Calculated properties

Calculations on an isolated sheet of SiGe5P6 with PBEsol yield an enthalpy of mixing from the two-dimensional end members GeP and SiP of the same structure type of 1.792 meV atom⁻¹. Calculations on a sheet of Si2GeP3 with PET-OMAD-S (machine-learned potential) yield an enthalpy of mixing from the two-dimensional end members GeP and SiP of the same structure type of 5.746 meV atom⁻¹.